{"formula": "Al3 Au2 Cu1 Hf3", "sg": "P-62m", "xc": "r2SCAN", "resistivity–mean free path product along the worst axis [×10⁻¹⁶ Ω m²]": 38.7}
{"formula": "In5 Mg2 Sc1", "sg": "I4/mmm", "xc": "r2SCAN", "resistivity–mean free path product along the worst axis [×10⁻¹⁶ Ω m²]": 12.2}
{"formula": "As2 Au1 O1 Sr5", "sg": "Cmc2_1", "xc": "r²SCAN+rVV10", "resistivity–mean free path product along the worst axis [×10⁻¹⁶ Ω m²]": 240, "spin polarisation of the current [%]": 7}
{"formula": "La3 Ni1", "sg": "Pnma", "xc": "r2SCAN", "resistivity–mean free path product along the worst axis [×10⁻¹⁶ Ω m²]": 27.1, "spin polarisation of the current [%]": 3}